Computed values

compound	space group	system	functional	average volume per atom [A^3/atom]
monoclinic Ni2CoPt6Mg3	C2/m	-	MACE-MPA-0 (machine-learned potential)	14
BaMgAl3	I-4m2	-1% uniaxial strain along [100]	HSE06	25
trigonal InSiTe3	P-31m	uniaxial [1-100] strain of -0.8%	HSE06+D3	31
CaHgF4	P4/nmm	2 + 2 superlattice	PET-MAD-S 1.6 (machine-learned potential)	14